Simulation summary

hexagonal WMo3N4 in P6_3mc, +2% equibiaxial strain in (0001), other strain components zero | DFT-r2SCAN | D(E) averaged from about 0.4 eV below to about 0.4 eV above EF: 0.368 states/eV per atom | mean in-plane stress σ∥ (positive = tensile): 13.55 GPa
monoclinic Nb2W2Se7Te in Cm, (100) biaxial strain, ε = +1.5% | DFT (LDA) (remark: doubtful) | D(E) averaged from about 0.4 eV below to about 0.4 eV above EF: 0.459 states/eV per atom
hexagonal ZrMn2 in P6_3/mmc, keeping the TiMn2 lattice | WC | D(E) averaged from about 0.4 eV below to about 0.4 eV above EF: 1.247 states/eV per atom
monoclinic MoReS2Se2 in Pm | DFT-PBE | D(E) averaged from about 0.4 eV below to about 0.4 eV above EF: 0.182 states/eV per atom